Simulation summary

Cl6IrNaRb2 in P-3m1, trigonal was studied in r²SCAN+rVV10, where its E_f equals -1.7 eV atom⁻¹. CaCdCl6Pb in P-31c, trigonal was studied in r²SCAN+rVV10, where its E_f equals -1.9 eV atom⁻¹. Within r2SCAN, AcHRuSi in P4/nmm, tetragonal is found to have an E_f of -0.8 eV atom⁻¹. Ir3V2Zn in P4/mmm, tetragonal was studied in r2SCAN, where its E_f equals -0.5 eV atom⁻¹.